Relaxed structures from a DFT study of C on Si's site near the interface of nitrided SiO2 on the polar faces of 4H-SiC

They can include metastable forms and reference structures, such as a clean host or a free molecule. Learned potentials proposed many of the starting structures, and made any amorphous part.

A periodic cell (C84H3N13O62Si121, charge -2), relaxed in r2SCAN:
283
Lattice="11.0972 0 0 -0.4268 11.089 0 -0.4669 -0.38 26.8402" pbc="T T T"
C 2.016 2.013 0.718
C 10.066 2.87 0.708
C 3.286 7.249 0.721
C 0.208 7.904 0.727
C 6.334 6.457 0.797
C 7.971 0.518 0.879
N 4.99 1.303 0.936
C 1.205 5.001 0.882
N 5.393 9.49 0.937
N 10.541 10.897 0.919
N 7.088 3.539 0.988
N 4.188 4.222 0.993
N 9.239 5.767 1.031
N 8.373 8.702 0.959
N 2.439 10.19 0.962
Si 9.645 1.034 1.285
Si 6.732 1.77 1.307
Si 5.026 7.8 1.329
Si 10.03 9.236 1.328
Si 1.554 0.268 1.36
Si 3.76 2.518 1.372
Si 0.711 3.263 1.392
Si 8.756 4.057 1.405
Si 5.847 4.697 1.447
Si 2.938 5.455 1.427
Si 8.044 7.017 1.444
Si 1.987 8.502 1.363
Si 7.109 9.952 1.363
Si 4.141 10.696 1.378
Si -0.173 6.193 1.477
C 9.701 1.084 3.25
C 4.983 7.706 3.248
C 1.573 0.329 3.268
C 6.684 1.808 3.272
C 3.702 2.536 3.278
C 0.723 3.277 3.283
C 8.824 4.022 3.3
C 5.845 4.768 3.325
C 2.872 5.512 3.307
C -0.13 6.235 3.338
C 7.97 6.987 3.325
C 1.986 8.447 3.263
C 10.116 9.187 3.251
C 7.105 9.915 3.299
C 4.133 10.678 3.28
Si 6.276 0.085 3.897
Si 3.28 0.815 3.901
Si 0.286 1.552 3.895
Si 8.396 2.283 3.885
Si 5.424 3.025 3.911
Si 2.434 3.772 3.902
Si 10.531 4.501 3.92
Si 7.552 5.257 3.93
Si 4.574 6 3.921
Si 1.581 6.734 3.917
Si 9.678 7.485 3.925
Si 6.688 8.221 3.921
Si 3.707 8.953 3.886
Si 0.711 9.693 3.888
Si 8.82 10.44 3.865
C 6.267 0.089 5.815
C 3.285 0.827 5.809
C 0.302 1.563 5.805
C 8.405 2.301 5.803
C 5.419 3.048 5.816
C 2.435 3.787 5.804
C 10.541 4.52 5.815
C 7.551 5.267 5.825
C 4.569 6.01 5.819
C 1.58 6.744 5.818
C 9.68 7.488 5.821
C 6.685 8.213 5.829
C 3.706 8.955 5.804
C 0.722 9.693 5.798
C 8.832 10.432 5.789
Si 1.577 0.329 6.41
Si 9.686 1.066 6.4
Si 6.7 1.814 6.422
Si 3.718 2.557 6.416
Si 0.729 3.289 6.415
Si 8.827 4.03 6.412
Si 5.843 4.773 6.431
Si 2.866 5.514 6.421
Si -0.136 6.255 6.418
Si 7.972 6.992 6.438
Si 4.985 7.73 6.44
Si 2.001 8.469 6.432
Si 10.11 9.214 6.423
Si 7.122 9.947 6.418
Si 4.136 10.685 6.424
C 1.581 0.329 8.302
C 9.686 1.069 8.294
C 6.701 1.827 8.326
C 3.724 2.568 8.308
C 0.732 3.302 8.309
C 8.825 4.052 8.298
C 5.843 4.786 8.331
C 2.871 5.524 8.312
C -0.137 6.27 8.307
C 7.98 7.004 8.339
C 4.983 7.739 8.339
C 2 8.474 8.342
C 10.115 9.222 8.329
C 7.122 9.957 8.325
C 4.132 10.691 8.333
Si 7.982 0.594 8.943
Si 4.992 1.333 8.947
Si 2.028 2.045 8.9
Si 10.09 2.803 8.879
Si 7.128 3.558 8.944
Si 1.158 5.06 8.904
Si 9.265 5.768 8.946
Si -0.548 10.949 8.944
Si 4.139 4.292 8.957
Si 6.269 6.512 8.958
Si 3.28 7.243 8.97
Si 0.287 7.986 8.963
Si 8.408 8.737 8.953
Si 5.415 9.462 8.958
Si 2.425 10.2 8.967
C 10.085 2.812 10.735
C 7.985 0.609 10.848
C 2.04 2.045 10.77
C 7.137 3.574 10.845
C 1.162 5.082 10.773
C -0.111 -0.122 10.857
C 4.988 1.343 10.851
C 4.143 4.305 10.874
C 9.271 5.777 10.856
C 6.273 6.524 10.859
C 3.275 7.245 10.885
C 0.277 7.991 10.881
C 8.412 8.755 10.855
C 5.41 9.463 10.865
C 2.42 10.204 10.888
Si 0.729 3.311 11.171
Si 9.708 1.12 11.445
Si 6.697 1.85 11.449
Si 8.863 4.043 11.449
Si 1.587 0.372 11.516
Si 3.701 2.578 11.476
Si 5.865 4.801 11.486
Si 2.841 5.518 11.506
Si -0.123 6.254 11.508
Si 7.989 7.026 11.454
Si 4.983 7.733 11.503
Si 1.981 8.472 11.507
Si 10.116 9.257 11.489
Si 7.116 9.978 11.468
Si 4.136 10.705 11.478
C 0.734 3.314 12.899
C 9.726 1.156 13.345
C 6.682 1.872 13.32
C 7.999 7.047 13.324
C 3.689 2.6 13.39
C 8.901 4.04 13.372
C 5.906 4.824 13.4
C 4.967 7.716 13.425
C 1.965 8.471 13.396
C 10.113 9.299 13.402
C 7.106 9.997 13.361
C 4.134 10.7 13.375
C 1.593 0.405 13.517
C 2.823 5.491 13.452
C -0.129 6.24 13.475
Si 0.356 1.825 13.92
Si 8.407 2.348 13.924
Si 2.213 3.723 13.912
Si -0.376 4.369 13.923
Si 7.664 5.32 13.943
Si 3.681 8.972 13.949
Si 6.251 0.153 13.963
Si 3.336 0.88 14.03
Si 5.426 3.125 13.997
Si 9.677 7.576 13.984
Si 6.696 8.252 13.988
Si 8.805 10.539 13.952
Si 4.556 5.963 14.051
Si 1.567 6.723 14.114
Si 0.716 9.735 14.091
C 0.73 3.287 15.221
H 6.702 8.242 15.469
O 8.4 2.19 15.562
O 7.955 5.448 15.561
O 3.485 8.935 15.575
O 8.56 10.726 15.588
N 6.301 0.421 15.708
O 3.649 0.981 15.655
O 4.581 5.725 15.693
N 9.503 7.789 15.697
N 5.395 3.129 15.757
N 0.733 9.435 15.841
N 1.631 6.799 15.899
Si 7.933 0.754 16.185
Si 5.066 1.495 16.313
H 0.716 3.263 16.31
Si 2.13 8.447 16.326
Si 8.972 6.337 16.459
Si 5.012 4.534 16.725
Si -0.628 8.8 16.735
O 10.341 5.463 16.752
Si 0.603 6.272 17.217
O 3.844 3.987 17.74
O 0.028 7.705 17.748
O 7.961 0.88 17.75
O 6.086 5.21 17.754
O 8.174 6.814 17.751
O 4.897 1.596 17.925
O 2.59 8.471 17.853
O 9.785 9.715 17.88
Si 6.823 6.422 18.542
O 1.156 5.697 18.65
Si 3.944 2.682 18.713
O 5.894 7.74 18.692
O 0.236 0.716 18.834
O 2.476 2.043 18.896
Si 7.597 0.418 19.243
O 5.983 10.399 19.249
Si 9.994 10.527 19.272
Si 2.452 8.93 19.387
O 2.04 10.493 19.365
Si 1.689 0.818 19.558
O 8.953 -0.236 19.785
Si 5.517 8.918 19.757
O 7.349 1.799 20.019
O 7.391 5.972 19.972
O 3.927 8.853 20.034
O 10.122 6.315 20.115
Si 0.666 6.448 20.054
O 1.403 7.916 20.104
O 4.532 3.05 20.151
O -0.374 9.94 20.634
O 8.866 3.983 20.679
Si 8.778 5.606 20.732
O 1.408 1.012 21.148
O 6.279 8.597 21.13
Si 7.903 2.776 21.205
O 1.184 5.732 21.408
Si 5.071 2.693 21.642
O 5.194 1.085 21.824
O 6.526 3.404 21.796
Si 0.686 -0.266 21.889
O 8.811 1.906 22.196
O 8.585 6.125 22.235
O 7.807 10.435 22.207
Si 6.714 9.307 22.517
O 3.997 3.196 22.732
O 1.434 10.101 22.749
O 10.612 0.167 22.888
Si 9.029 0.516 23
Si 1.313 5.85 23.019
O 5.451 10.01 23.218
Si 5.428 0.474 23.339
O 7.331 8.163 23.43
O 1.852 4.431 23.535
Si 7.74 6.616 23.508
O 2.373 6.986 23.456
O 6.415 5.705 23.683
O -0.081 6.207 23.734
O 3.932 0.365 23.956
O 6.494 1.489 23.988
Si 3.198 3.704 24.037
Si 2.227 10.491 24.135
O 8.53 0.496 24.541
O 4.634 7.335 24.69
O 4.2 4.717 24.796
O 8.656 6.545 24.814
Si 3.046 7.588 24.798
O 8.317 2.719 24.883
Si 5.321 5.872 24.852
O 2.704 9.144 24.866
O 1.625 0.183 25.093
C 7.568 1.448 25.065
O 2.651 2.598 25.076
Si 10.155 6.08 25.108
O -0.022 2.186 25.189
O 10.1 4.515 25.49
Si 1.44 1.68 25.68
Si 9.703 2.935 25.704
O 2.542 6.78 26.122
O -0.276 7.17 26.14
O 6.137 5.861 26.236
H 0.771 4.646 26.634

A periodic cell (C84H3N13O62Si121, charge -1, net moment 1 μB), relaxed in r2SCAN:
283
Lattice="11.0972 0 0 -0.4268 11.089 0 -0.4669 -0.38 26.8402" pbc="T T T"
C 10.102 2.805 0.635
C 2.082 1.985 0.723
C 3.3 7.223 0.71
C 0.213 7.854 0.698
C 1.207 4.976 0.836
C 6.356 6.452 0.766
C 7.984 0.551 0.853
N 7.109 3.517 0.941
N 8.386 8.698 0.931
N 5.406 9.478 0.932
N 2.461 10.163 0.947
N 10.565 10.879 0.895
N 5.012 1.287 0.951
N 4.205 4.204 0.978
N 9.261 5.747 0.994
Si 9.685 1.018 1.284
Si 6.732 1.77 1.346
Si 5.041 7.785 1.315
Si 2 8.472 1.344
Si 10.051 9.209 1.3
Si 7.117 9.94 1.332
Si 1.589 0.245 1.352
Si 3.792 2.505 1.396
Si 0.748 3.235 1.353
Si 8.789 4.032 1.354
Si 5.866 4.689 1.416
Si 2.949 5.434 1.407
Si 8.064 7.004 1.42
Si 4.155 10.676 1.384
Si -0.156 6.168 1.467
C 9.72 1.067 3.231
C 0.742 3.259 3.248
C 5.002 7.695 3.229
C 2.001 8.43 3.244
C 10.14 9.17 3.224
C 1.595 0.314 3.253
C 6.703 1.802 3.274
C 3.727 2.528 3.283
C 8.851 4.002 3.256
C 5.87 4.758 3.295
C 2.887 5.496 3.283
C -0.11 6.215 3.32
C 7.994 6.977 3.297
C 7.131 9.918 3.264
C 4.15 10.664 3.276
Si 6.293 0.075 3.893
Si 3.3 0.804 3.9
Si 0.31 1.538 3.881
Si 8.42 2.274 3.874
Si 5.443 3.024 3.912
Si 2.451 3.761 3.892
Si 10.553 4.484 3.9
Si 7.577 5.246 3.903
Si 4.593 5.988 3.902
Si 1.599 6.719 3.905
Si 9.702 7.471 3.908
Si 6.71 8.214 3.897
Si 3.722 8.939 3.877
Si 0.732 9.678 3.877
Si 8.847 10.423 3.853
C 6.287 0.083 5.802
C 3.303 0.821 5.8
C 0.321 1.558 5.785
C 8.426 2.297 5.785
C 5.44 3.046 5.806
C 2.451 3.782 5.789
C 10.56 4.511 5.793
C 7.573 5.261 5.798
C 4.589 6.004 5.798
C 1.599 6.737 5.802
C 9.701 7.482 5.801
C 6.706 8.213 5.803
C 3.724 8.948 5.79
C 0.741 9.686 5.783
C 8.852 10.426 5.77
Si 1.596 0.323 6.402
Si 9.706 1.06 6.389
Si 6.72 1.81 6.414
Si 3.736 2.553 6.409
Si 0.747 3.284 6.404
Si 8.847 4.027 6.4
Si 5.865 4.771 6.421
Si 2.885 5.509 6.411
Si -0.116 6.248 6.404
Si 7.993 6.989 6.421
Si 5.004 7.726 6.426
Si 2.02 8.462 6.423
Si 10.131 9.207 6.413
Si 7.142 9.943 6.409
Si 4.154 10.679 6.418
C 1.599 0.328 8.29
C 9.705 1.068 8.279
C 6.72 1.827 8.313
C 3.743 2.569 8.297
C 0.751 3.302 8.294
C 8.843 4.052 8.282
C 5.863 4.788 8.318
C 2.89 5.525 8.3
C -0.118 6.269 8.291
C 7.997 7.004 8.321
C 5.003 7.739 8.324
C 2.018 8.473 8.331
C 10.134 9.221 8.315
C 7.141 9.956 8.312
C 4.152 10.69 8.322
Si 8 0.595 8.933
Si 5.01 1.334 8.94
Si 2.047 2.046 8.892
Si 10.109 2.804 8.866
Si 7.146 3.56 8.934
Si 4.158 4.294 8.949
Si 1.177 5.061 8.894
Si 9.284 5.771 8.934
Si 6.288 6.513 8.95
Si 8.427 8.737 8.943
Si -0.529 10.948 8.935
Si 3.3 7.244 8.963
Si 0.306 7.985 8.955
Si 5.433 9.461 8.95
Si 2.444 10.2 8.961
C 10.104 2.818 10.719
C -0.092 -0.119 10.845
C 8.002 0.615 10.836
C 5.005 1.347 10.841
C 2.059 2.049 10.761
C 7.154 3.58 10.833
C 1.18 5.088 10.762
C 9.289 5.786 10.842
C 8.43 8.761 10.845
C 4.161 4.312 10.867
C 6.291 6.529 10.851
C 3.292 7.252 10.878
C 0.296 7.997 10.872
C 5.428 9.467 10.857
C 2.439 10.208 10.881
Si 0.748 3.317 11.161
Si 9.727 1.126 11.43
Si 6.712 1.857 11.441
Si 8.882 4.052 11.433
Si 8.007 7.033 11.448
Si 1.605 0.377 11.51
Si 3.72 2.585 11.471
Si 5.882 4.808 11.481
Si 2.857 5.525 11.502
Si -0.104 6.26 11.502
Si 5 7.739 11.5
Si 1.998 8.478 11.506
Si 10.136 9.262 11.483
Si 7.133 9.984 11.461
Si 4.155 10.71 11.474
C 0.752 3.325 12.888
C 9.745 1.166 13.324
C 6.697 1.885 13.313
C 8.92 4.055 13.349
C 8.018 7.057 13.32
C 3.708 2.612 13.386
C 5.923 4.836 13.398
C 4.982 7.728 13.425
C 1.98 8.484 13.399
C 10.133 9.309 13.398
C 7.124 10.008 13.354
C 4.154 10.711 13.373
C 1.61 0.415 13.511
C 2.838 5.503 13.45
C -0.111 6.251 13.472
Si 0.372 1.835 13.908
Si 8.428 2.365 13.894
Si 2.228 3.734 13.907
Si -0.359 4.38 13.911
Si 7.683 5.329 13.934
Si 8.825 10.552 13.936
Si 6.271 0.166 13.963
Si 3.354 0.891 14.023
Si 5.444 3.14 14.002
Si 9.695 7.587 13.983
Si 6.714 8.263 13.983
Si 3.695 8.985 13.953
Si 4.57 5.973 14.051
Si 1.584 6.738 14.121
Si 0.732 9.749 14.099
C 0.74 3.297 15.211
O 8.429 2.226 15.529
H 6.723 8.256 15.465
O 3.67 0.992 15.647
O 7.984 5.446 15.553
O 3.491 8.963 15.579
O 8.589 10.752 15.571
N 6.332 0.449 15.714
O 4.581 5.734 15.695
N 9.525 7.796 15.701
N 5.408 3.152 15.771
N 1.647 6.826 15.91
N 0.74 9.462 15.861
Si 7.973 0.793 16.157
Si 5.08 1.512 16.312
H 0.72 3.276 16.3
Si 2.146 8.472 16.35
Si 8.998 6.337 16.451
Si 5.002 4.556 16.744
Si -0.63 8.823 16.748
O 10.372 5.484 16.77
Si 0.623 6.306 17.234
O 8.082 0.96 17.718
O 3.825 3.978 17.747
O 8.199 6.796 17.745
O 6.036 5.287 17.793
O 0.062 7.751 17.767
O 4.878 1.6 17.922
O 2.647 8.476 17.873
O 9.707 9.708 17.892
Si 6.822 6.508 18.527
O 5.97 7.881 18.644
Si 3.924 2.671 18.72
O 1.175 5.724 18.667
O 0.241 0.657 18.889
O 2.481 2.003 19.013
O 5.944 10.567 19.102
Si 7.593 0.54 19.179
Si 9.906 10.521 19.282
Si 2.558 8.912 19.419
O 2.071 10.452 19.424
Si 1.688 0.748 19.629
Si 5.633 9.076 19.7
O 8.89 -0.139 19.847
O 7.333 1.94 19.926
O 7.374 6.154 19.997
O 4.562 3.067 20.137
O 10.162 6.45 20.113
Si 0.713 6.466 20.081
O 4.054 8.903 20.055
O 1.532 7.889 20.165
O 8.855 4.135 20.489
Si 8.795 5.752 20.674
O -0.549 9.866 20.652
O 6.633 8.974 20.968
Si 7.914 2.948 21.06
O 1.371 0.847 21.226
O 1.154 5.67 21.428
Si 5.138 2.75 21.608
O 5.362 1.154 21.825
O 6.561 3.512 21.765
Si 0.05 10.739 21.908
O 8.832 2.155 22.097
O 8.629 6.153 22.217
Si 6.729 9.495 22.513
O 4.09 3.182 22.734
O 7.972 -0.213 22.814
O 5.171 9.823 22.826
O 10.489 0.313 22.887
O 0.958 9.8 22.866
Si 1.303 5.724 23.043
Si 5.059 0.219 23.109
Si 9.041 0.966 23.155
O 3.481 0.155 23.328
O 7.417 8.285 23.285
Si 7.766 6.728 23.442
O 2.308 6.912 23.477
O 1.931 4.332 23.55
O 6.424 5.84 23.627
O -0.098 5.949 23.791
Si 3.309 3.67 24.049
Si 1.948 10.321 24.042
O 5.777 0.87 24.46
O 8.983 1.697 24.625
O 4.598 7.364 24.677
O 4.28 4.731 24.777
Si 5.349 5.937 24.822
O 8.655 6.622 24.767
Si 3.003 7.549 24.786
O 2.63 9.106 24.831
O 1.615 0.157 25.114
O 2.911 2.482 25.074
Si 10.051 5.918 25.107
O 0.3 2.401 25.2
O 6.298 10.04 25.212
O 9.715 4.319 25.345
C 6.389 0.08 25.397
Si 9.855 2.703 25.607
Si 1.643 1.666 25.698
O 2.537 6.744 26.119
O -0.299 6.977 26.141
O 6.176 5.909 26.199
H 0.772 4.634 26.584

A periodic cell (C84H3N13O62Si121, charge -1, net moment 1 μB), relaxed in r2SCAN:
283
Lattice="11.0972 0 0 -0.4268 11.089 0 -0.4669 -0.38 26.8402" pbc="T T T"
C 7.851 0.54 0.597
C 10.051 2.811 0.589
C 2.031 2.008 0.721
C 6.314 6.458 0.736
C 3.239 7.212 0.697
C 0.165 7.867 0.683
C 1.151 4.983 0.83
N 4.939 1.307 0.932
N 7.04 3.526 0.907
N 8.322 8.704 0.92
N 5.35 9.481 0.887
N 2.407 10.176 0.937
N 10.508 10.886 0.861
N 4.144 4.219 0.969
N 9.211 5.751 0.976
Si 9.669 1.035 1.228
Si 1.541 0.264 1.337
Si 6.615 1.823 1.333
Si 0.698 3.244 1.345
Si 8.737 4.036 1.333
Si 4.981 7.773 1.284
Si 1.949 8.476 1.333
Si 10.001 9.21 1.278
Si 7.037 9.881 1.343
Si 3.723 2.528 1.397
Si 5.803 4.709 1.393
Si 2.887 5.441 1.416
Si 8.013 7 1.412
Si 4.092 10.686 1.375
Si -0.203 6.177 1.459
C 1.543 0.32 3.229
C 9.635 1.063 3.158
C 6.665 1.794 3.227
C 0.687 3.265 3.235
C 8.804 4.006 3.23
C 4.955 7.702 3.202
C 1.956 8.434 3.227
C 10.094 9.174 3.198
C 7.086 9.946 3.23
C 3.678 2.533 3.273
C 5.827 4.765 3.271
C 2.838 5.498 3.282
C -0.157 6.222 3.308
C 7.948 6.985 3.28
C 4.104 10.668 3.256
Si 0.253 1.538 3.842
Si 8.372 2.286 3.842
Si 8.81 10.425 3.834
Si 6.237 0.083 3.877
Si 3.251 0.807 3.886
Si 5.397 3.032 3.89
Si 2.403 3.767 3.888
Si 10.505 4.495 3.887
Si 7.536 5.253 3.889
Si 4.548 5.992 3.889
Si 1.553 6.724 3.892
Si 9.66 7.474 3.895
Si 6.665 8.215 3.872
Si 3.674 8.943 3.861
Si 0.69 9.683 3.862
C 8.818 10.433 5.744
C 6.254 0.09 5.781
C 3.268 0.825 5.783
C 0.277 1.56 5.751
C 8.393 2.3 5.756
C 5.412 3.048 5.781
C 2.418 3.785 5.779
C 10.525 4.516 5.778
C 7.54 5.267 5.782
C 4.559 6.009 5.783
C 1.566 6.742 5.789
C 9.669 7.489 5.785
C 6.673 8.225 5.776
C 3.691 8.952 5.773
C 0.707 9.69 5.765
Si 1.558 0.327 6.384
Si 9.671 1.066 6.374
Si 6.69 1.816 6.401
Si 3.705 2.557 6.397
Si 0.711 3.286 6.388
Si 8.814 4.032 6.387
Si 5.834 4.776 6.409
Si 2.853 5.513 6.402
Si -0.149 6.253 6.394
Si 7.961 6.996 6.406
Si 4.973 7.731 6.413
Si 1.987 8.466 6.412
Si 10.099 9.213 6.399
Si 7.11 9.95 6.395
Si 4.119 10.683 6.406
C 1.569 0.334 8.273
C 9.675 1.073 8.263
C 6.693 1.831 8.298
C 3.718 2.572 8.285
C 0.722 3.304 8.28
C 8.814 4.054 8.269
C 5.835 4.79 8.306
C 2.864 5.528 8.29
C -0.146 6.272 8.279
C 7.968 7.008 8.307
C 4.977 7.741 8.311
C 1.991 8.477 8.317
C 10.106 9.225 8.3
C 7.113 9.96 8.296
C 4.125 10.693 8.309
Si 7.972 0.598 8.923
Si 4.984 1.336 8.931
Si 2.02 2.05 8.883
Si 10.083 2.808 8.858
Si 7.119 3.563 8.927
Si 4.132 4.297 8.944
Si 1.151 5.063 8.887
Si 9.257 5.773 8.924
Si 6.261 6.515 8.943
Si 0.28 7.989 8.944
Si 8.4 8.74 8.932
Si 5.407 9.463 8.943
Si 2.416 10.204 8.948
Si -0.556 10.953 8.923
Si 3.274 7.248 8.955
C 10.083 2.822 10.713
C -0.113 -0.115 10.833
C 7.98 0.616 10.825
C 4.985 1.349 10.832
C 2.039 2.053 10.752
C 7.131 3.583 10.828
C 1.16 5.09 10.756
C 9.268 5.787 10.833
C 6.272 6.529 10.847
C 8.41 8.762 10.833
C 5.408 9.465 10.85
C 4.141 4.313 10.864
C 3.274 7.253 10.869
C 0.276 7.999 10.859
C 2.418 10.21 10.867
Si 0.728 3.319 11.159
Si 9.706 1.129 11.422
Si 6.693 1.859 11.437
Si 8.861 4.053 11.432
Si 7.99 7.034 11.444
Si 1.588 0.381 11.503
Si 3.701 2.585 11.47
Si 5.862 4.808 11.487
Si 2.838 5.527 11.502
Si -0.122 6.263 11.495
Si 4.981 7.736 11.5
Si 1.981 8.479 11.495
Si 10.119 9.264 11.471
Si 7.115 9.984 11.451
Si 4.136 10.711 11.466
C 0.74 3.325 12.887
C 9.731 1.167 13.316
C 6.683 1.885 13.312
C 8.009 7.06 13.317
C 7.118 10.005 13.344
C 3.697 2.612 13.39
C 8.905 4.057 13.353
C 5.912 4.834 13.414
C 4.971 7.716 13.432
C 1.971 8.484 13.389
C 10.127 9.311 13.385
C 4.147 10.708 13.364
C 1.602 0.417 13.502
C 2.828 5.501 13.454
C -0.123 6.253 13.465
Si 0.359 1.833 13.907
Si 8.415 2.363 13.89
Si 2.216 3.733 13.912
Si -0.373 4.382 13.909
Si 7.675 5.336 13.943
Si 3.689 8.982 13.943
Si 8.821 10.55 13.927
Si 6.268 0.16 13.951
Si 3.348 0.888 14.016
Si 5.432 3.136 14.015
Si 9.689 7.595 13.977
Si 6.704 8.262 13.978
Si 4.556 5.958 14.085
Si 1.573 6.738 14.108
Si 0.728 9.752 14.086
C 0.725 3.297 15.211
O 8.423 2.216 15.528
H 6.72 8.263 15.461
O 3.677 0.977 15.642
O 7.976 5.478 15.564
O 3.497 8.953 15.57
O 8.6 10.74 15.568
N 6.346 0.425 15.702
O 4.563 5.678 15.737
N 9.533 7.821 15.698
N 5.406 3.131 15.796
N 0.753 9.468 15.848
N 1.641 6.825 15.899
Si 7.982 0.778 16.154
Si 5.094 1.476 16.305
H 0.702 3.273 16.3
Si 2.149 8.469 16.335
Si 8.992 6.373 16.457
Si -0.609 8.842 16.747
Si 5.068 4.532 16.803
O 10.353 5.499 16.778
Si 0.618 6.309 17.221
O 8.105 0.939 17.72
O 6.126 5.335 17.776
O 8.215 6.882 17.754
O 0.067 7.753 17.76
O 4.947 1.494 17.918
O 2.649 8.47 17.861
O 9.809 9.753 17.919
O 4.07 3.931 17.982
Si 6.851 6.561 18.548
O 1.179 5.729 18.654
O 5.943 7.891 18.718
Si 4.072 2.532 18.823
O 0.221 0.766 18.923
O 2.537 2.029 18.919
O 5.951 10.554 19.091
Si 7.627 0.487 19.174
O 2.008 10.477 19.345
Si 9.97 10.564 19.317
Si 2.514 8.944 19.39
Si 1.713 0.823 19.572
Si 5.576 9.106 19.737
O 8.908 -0.228 19.84
O 7.367 1.853 19.977
O 7.407 6.224 20.025
Si 0.717 6.477 20.061
O 10.167 6.455 20.119
O 1.501 7.917 20.149
O 3.993 8.968 20.064
O 4.663 2.504 20.329
O 8.835 4.118 20.334
Si 8.814 5.715 20.649
O -0.433 9.998 20.714
Si 7.973 2.934 21.022
O 6.469 9.073 21.074
O 1.512 0.996 21.179
O 1.17 5.683 21.406
Si 5.273 2.591 21.834
O 6.627 3.496 21.756
Si 0.677 -0.2 21.92
O 8.994 2.22 22.029
O 8.657 5.94 22.233
O 5.747 1.216 22.584
Si 6.939 9.536 22.553
O 8.205 -0.171 22.683
O 4.109 3.184 22.751
O 1.313 10.045 22.808
O -0.4 0.438 22.931
Si 1.316 5.736 23.017
Si 9.207 1.034 23.097
O 7.787 8.295 23.08
Si 7.844 6.721 23.379
O 5.568 9.8 23.37
O 1.936 4.341 23.526
O 2.344 6.905 23.453
O 6.388 6.038 23.574
Si 5.493 0.171 23.809
O -0.073 5.993 23.78
O 3.903 0.112 23.968
Si 3.321 3.712 24.046
Si 2.11 10.381 24.186
O 9.024 1.773 24.556
O 4.304 4.798 24.722
Si 5.347 6.028 24.803
O 8.647 6.602 24.755
O 4.546 7.435 24.773
Si 2.937 7.513 24.822
O 2.447 9.025 24.96
O 1.626 0.221 25.122
O 2.925 2.554 25.108
Si 10.066 5.95 25.089
O 0.319 2.46 25.184
O 6.227 0.568 25.27
O 9.737 4.359 25.339
O 7.585 10.263 25.357
Si 9.873 2.752 25.576
Si 1.649 1.726 25.707
C 7.265 -0.078 25.934
O 2.483 6.637 26.113
O -0.317 7.014 26.127
O 6.182 5.933 26.174
H 0.734 4.646 26.58
